{"formula": "bare Ru(0001)", "case": "RuO4 adsorbed on a full inhibitor layer of ethanol (bound by EtOH → C2H5O* + ½ H2; 5.7 per nm²), less one molecule per cell,, 1.57 nm² cell", "xc": "transition-state theory on r2SCAN+rVV10", "remark": "not checked against measurements; the adsorbed precursor is ionized, so this holds only at about one per cell; with estimated vibrations", "Ea(molecular desorption, 250 °C) in the Arrhenius rate law [eV]": 1.03, "log₁₀ of the Arrhenius prefactor for desorption of the intact molecule, in s⁻¹, at 250 °C": 15.4, "log10 of the rate constant for non-dissociative desorption in s⁻¹ at 150 °C": 3.1, "log10 of the rate constant for non-dissociative desorption in s⁻¹ at 250 °C": 5.5, "log10 of the rate constant for non-dissociative desorption in s⁻¹ at 350 °C": 7.1}
{"formula": "formation of surface-bound methylcyclopentadienyl and SiI₃ from adsorbed cyclo[C(CH₃)(SiI₃)CHCHCHCH] on the Si termination of PtSi(011) (lattice constants b < a < c)", "xc": "RPBE//rev-vdW-DF2", "remark": "not checked against measurements; a pose with a barely broken bond is lower", "ΔE_rxn (species adsorbed separately) [eV]": -0.92}
{"formula": "anatase (TiO₂)_8 containing 2 substitutional Ce at Ti positions", "case": "single quasirandom supercell with P1̄ symmetry at zero stress", "xc": "r2SCAN+rVV10", "remark": "not checked against measurements; the anatase cell is partly reconstructed", "⟨Ti–X⟩ bond length [Å]": 1.928, "shortest Ti–X bond (X = any bonded atom) [Å]": 1.853, "effective number of neighbours coordinating titanium": 5.6, "largest deviation of Ti from its ideal lattice site [Å]": 0.81, "⟨Ce–X⟩ bond length [Å]": 2.281, "shortest Ce–X bond (X = any bonded atom) [Å]": 2.195}
{"formula": "the gas-phase reaction AsMe2(OSiMe3) → AsMe2 + OSiMe3", "xc": "a collision-limit estimate on CCSD(T)//PBE0-D3(BJ)", "remark": "not checked against measurements", "upper bound on log10(k∞/s⁻¹) at 200 °C": -21.8, "upper bound on log10(k∞/s⁻¹) at 300 °C": -14.6, "upper bound on log10(k∞/s⁻¹) at 400 °C": -9.6}
{"formula": "bare Cu(111) surface", "case": "full inhibitor layer of methoxytrimethylsilane (bound by SiMe3(OMe) → SiC4H11O* + ½ H2), supercell area 1.48 nm², surface density 2.7 molecules per nm²", "xc": "rev-vdW-DF2//r2SCAN+rVV10", "remark": "r2SCAN+rVV10 missed its lab check on layers' densities and losses; the full layer is bonded otherwise than a lone molecule; the full layer is unfavourable at 200 °C and 100 Pa; this layer may not form", "reaction energy per molecule, averaged over the layer [eV]": 0.22, "adsorption reaction energy of the weakest-bound molecule in the layer (negative = exothermic) [eV]": 0.22}
{"formula": "fluorine at the Σ9 (221)[11̄0] symmetric tilt grain boundary in fcc iridium", "case": "one solute per 0.89 nm² of boundary area", "xc": "RPBE", "remark": "the same calculation in r2SCAN missed its lab check", "E_seg at the most favorable segregation site, relative to a substitutional site in bulk Ir (negative if bound) [eV]": -1.66}
{"formula": "dissociative attachment of a free electron to P(O)H₂ (gas phase, products PH₂⁻ and O)", "xc": "r2SCAN-D4//ωB97X-D3(BJ)", "remark": "not checked against measurements", "Eth (thermochemical, 0 K) [eV]": 3.63}
{"formula": "diamond cubic Si", "sg": "Fd-3m", "case": "Y on Si's site", "xc": "HSE", "remark": "not converged with the cell's size; a charge may not be stable; not checked against measurements", "full width at half maximum of the emission band at 300 K for electron capture at charge 0 [eV]": 0.28}
{"formula": "B₂H₆ adsorbate on a bare m-HfO₂(1̄11) slab", "case": "molecular adsorption, coverage 0.76 nm⁻²", "xc": "r2SCAN+rVV10", "remark": "not checked against measurements; at best metastable, as a reacted form is lower in r2SCAN+rVV10", "adsorption energy E_ads (negative = exothermic) [eV]": -0.61}
{"formula": "aqueous equilibrium [Ba(H2O)9]²⁺ + C2H4O7P2⁴⁻ ⇌ [Ba(C2H4O7P2)(H2O)6]²⁻ + 3 H2O", "case": "ligand, in any protonation state: 1-hydroxyethane-1,1-diphosphonate", "xc": "r2SCAN-D4/SMD//B3LYP-D4 with no outer waters", "remark": "the same calculation in ωB97M-V/SMD missed its lab check; the method's mean absolute error on like measurements is 8.8 log units", "base-10 logarithm of the binding constant K at 25 °C": 18.1}
{"formula": "alpha-quartz SiO2", "sg": "P3221", "case": "N on O's site next to N on O's site, charge -1, spin 1/2, about C1 symmetry, nucleus: Si with 2 N at 1.64 to 1.67 Å and 2 O at 1.65 Å, 1.67 Å from the atom with the most spin", "xc": "HSE", "remark": "HSE06, which gave the structure, may spread the hole too far; the isotropic part lacks core polarization", "Fermi-contact hyperfine coupling a for silicon-29 [MHz]": 45.6, "²⁹Si dipolar hyperfine coupling T (A∥ = a_iso + 2T) [MHz]": 1.20}
{"formula": "gaseous MoO2H⁻", "case": "triplet, anion of: hydridodioxomolybdenum", "xc": "ωB97X-D3(BJ)", "ZPE [eV]": 0.286}
{"formula": "α-Al2O3", "sg": "R-3c", "case": "interstitial O, charge -2, atom: Al with 6 O at 1.78 to 2.09 Å, 3.9 Å from the defect", "xc": "HSE06 ΔSCF on r2SCAN geometries", "remark": "such values missed their lab check, which had only other elements", "Al 2p core-level shift relative to the perfect crystal [eV]": -0.91}
{"formula": "NiAs-type NiBi", "sg": "P63/mmc", "xc": "RPBE + Boltzmann transport with electron-phonon scattering", "remark": "the same calculation in r2SCAN missed its lab check", "electron-phonon resistivity at 295 K along [100] [micro-ohm cm]": 10.0, "ρc(295 K), phonon-limited [micro-ohm cm]": 14.8, "phonon-limited electrical resistivity at 295 K from the direction-averaged conductivity [micro-ohm cm]": 11.2, "EMFP at 295 K (ρλ product / phonon-limited resistivity) [nm]": 8.11}
{"formula": "Os", "sg": "P6₃/mmc, hexagonal", "case": "free-standing (0001) slab, 1.08 nm thick,, 5 ML thick", "xc": "r²SCAN", "relaxed interlayer distance between layers 1 and 2 from the top [Å]": 2.076, "relaxed interlayer distance between layers 2 and 3 from the top [Å]": 2.178, "relaxed interlayer distance between layers 3 and 4 from the top [Å]": 2.178}
{"formula": "an O vacancy with added S near the interface of amorphous Al2O3 on amorphous InGaZnO4", "case": "6.4 Å into the amorphous InGaZnO4 from interface 1", "xc": "HSE", "remark": "one site in one model; its depth differs with its charge", "net spin polarization N↑ − N↓ in charge state +1 [Bohr magnetons]": 1, "shortest bond length of the S atom, to O, charge state +1 [Å]": 2.086, "IAO partial charge on S (charge state +1) [e]": -0.45, "Hirshfeld spin population of the most spin-polarized atom, O, charge state +1 [Bohr magnetons]": 0.36}